Si52N56H16 model of Si-rich a-SiN:H with 13% hydrogen content, one NH3 molecule, at the bottleneck of one simulation cell, centered 1.57 Å from the nearest atom of the unperturbed glass, shortest guest–host contact H···H 1.31 Å by r2SCAN+rVV10 (remark: not checked against measurements; the glass is a bond-switching model; bonds of the glass change; for the intact gas, which may also react with the glass; the gas only turns or shifts at the saddle; a lower path may be missing) → Ea for permeation (highest transition state on the easiest route through the glass vs. the free gas) 3.23 eV, diffusion activation energy ED (maximum along the most favourable pathway through the glass, measured from the most stable site) 4.19 eV, ZPE correction to the activation energy of permeation 0.14 eV
vitreous GeS2, one Kr atom, at the bottleneck of one simulation cell, centered 2.32 Å from the nearest atom of the unperturbed glass, shortest guest–host contact Kr···S 3.10 Å by r2SCAN+rVV10 (remark: not checked against measurements; a learned potential made the glass) → Ea for permeation (highest transition state on the easiest route through the glass vs. the free gas) 0.66 eV, diffusion activation energy ED (maximum along the most favourable pathway through the glass, measured from the most stable site) 0.99 eV, ZPE correction to the activation energy of permeation 0.01 eV
vitreous La2Si2O7, one He atom by PBE0-D3(BJ) on r2SCAN+rVV10 geometries (remark: not checked against measurements; a learned potential made the glass) → median activation energy of permeability for 5 model cells (peak of the lowest-barrier path across the glass, gas-phase reference) 0.96 eV, activation energy for diffusion, from the most stable site to the top of the easiest path through the glass (median of 5 cells) 0.93 eV
vitreous MgAl2O4, one He atom by PBE0-D3(BJ) on r2SCAN+rVV10 geometries (remark: not checked against measurements; a learned potential made the glass) → median activation energy of permeability for 5 model cells (peak of the lowest-barrier path across the glass, gas-phase reference) 1.49 eV, activation energy for diffusion, from the most stable site to the top of the easiest path through the glass (median of 5 cells) 1.23 eV
vitreous Ga2O3, one Ne atom, at one cell's bottleneck, in a ring of 6 Ga and 6 O atoms, centred 0.73 Å from the nearest atom of the undisturbed glass, closest contact Ne to Ga 2.31 Å by rev-vdW-DF2 on r2SCAN+rVV10 geometries (remark: not checked against measurements; a learned potential made the glass; bonds of the glass change; the barrier is only a lower bound for its path; one of the path's saddles is unconfirmed, so the barrier may be too low; a lower path may be missing) → Ea for permeation (highest transition state on the easiest route through the glass vs. the free gas) 3.07 eV, diffusion activation energy ED (maximum along the most favourable pathway through the glass, measured from the most stable site) 2.75 eV
amorphous Y2Si2O7, one N2 molecule, at one cell's bottleneck, in a ring of 2 Y, 3 Si and 5 O atoms, centred 1.74 Å from the nearest atom of the undisturbed glass, closest contact N to O 2.35 Å by PBE0-D3(BJ) on r2SCAN+rVV10 geometries (remark: not checked against measurements; a learned potential made the glass; bonds of the glass change; a lower path may be missing) → Ea for permeation (highest transition state on the easiest route through the glass vs. the free gas) 3.86 eV, diffusion activation energy ED (maximum along the most favourable pathway through the glass, measured from the most stable site) 3.59 eV
vitreous TiSi2O6, one Cl2 molecule by PBE0-D3(BJ) on r2SCAN+rVV10 geometries (remark: not checked against measurements; a learned potential made the glass; for the intact gas, which may also react with the glass; in some cells counted from a lower form of the glass, or a lower path may be missing) → median activation energy of permeability for 5 model cells (peak of the lowest-barrier path across the glass, gas-phase reference) 1.89 eV, activation energy for diffusion, from the most stable site to the top of the easiest path through the glass (median of 5 cells) 2.38 eV
vitreous InGaZnO4, one Ne atom, at one cell's bottleneck, in a ring of 2 Ga, 1 In, 2 Zn and 5 O atoms, centred 0.91 Å from the nearest atom of the undisturbed glass, closest contact Ne to Zn 2.15 Å by r2SCAN on r2SCAN+rVV10 geometries (remark: not checked against measurements; a learned potential made the glass; bonds of the glass change; the top is approximate, as no saddle converged) → Ea for permeation (highest transition state on the easiest route through the glass vs. the free gas) 2.23 eV, diffusion activation energy ED (maximum along the most favourable pathway through the glass, measured from the most stable site) 1.61 eV
vitreous CaMgSi2O6, one H2O molecule by rev-vdW-DF2 on r2SCAN+rVV10 geometries (remark: not checked against measurements; a learned potential made the glass; for the intact gas, which may also react with the glass; in some cells the gas reacts beyond the saddle, or a lower path may be missing, or one of the path's saddles is unconfirmed, so the barrier may be too low) → median activation energy of permeability for 5 model cells (peak of the lowest-barrier path across the glass, gas-phase reference) 0.53 eV, activation energy for diffusion, from the most stable site to the top of the easiest path through the glass (median of 5 cells) 1.72 eV
vitreous Na2Si2O5, one Ar atom, at one cell's bottleneck, in a ring of 3 Na, 3 Si and 6 O atoms, centred 1.04 Å from the nearest atom of the undisturbed glass, closest contact Ar to Na 2.58 Å by PBE0-D3(BJ) on r2SCAN+rVV10 geometries (remark: not checked against measurements; a learned potential made the glass; bonds of the glass change) → Ea for permeation (highest transition state on the easiest route through the glass vs. the free gas) 1.86 eV, diffusion activation energy ED (maximum along the most favourable pathway through the glass, measured from the most stable site) 1.90 eV
vitreous As2Se3, one NO molecule, at the bottleneck of one simulation cell, centered 1.89 Å from the nearest atom of the unperturbed glass, shortest guest–host contact N···As 2.17 Å by r2SCAN+rVV10 (remark: not checked against measurements; a learned potential made the glass; the search can miss sites where the gas takes an electron or reacts; what the saddle joins is unconfirmed; the gas is partly an ion, which semilocal DFT favours) → Ea for permeation (highest transition state on the easiest route through the glass vs. the free gas) 0.51 eV, diffusion activation energy ED (maximum along the most favourable pathway through the glass, measured from the most stable site) 0.86 eV, ZPE correction to the activation energy of permeation 0.03 eV
vitreous SnO2, one H2 molecule, at one cell's bottleneck, in a ring of 4 Sn and 4 O atoms, centred 1.82 Å from the nearest atom of the undisturbed glass, closest contact H to O 1.87 Å by r2SCAN+rVV10 (remark: not checked against measurements; a learned potential made the glass; bonds of the glass change; for the intact gas, which may also react with the glass) → Ea for permeation (highest transition state on the easiest route through the glass vs. the free gas) 1.95 eV, diffusion activation energy ED (maximum along the most favourable pathway through the glass, measured from the most stable site) 1.70 eV, ZPE correction to the activation energy of permeation 0.21 eV